{"formula": "Cd1 S4 Zn3 (310) surface", "sg": "No. 215", "xc": "r2SCAN+rVV10", "surface energy [J/m²]": 0.87}
{"formula": "elpasolite Rb2NaYF6", "sg": "No. 225", "xc": "DFT (r2SCAN)", "bulk modulus [GPa]": 41}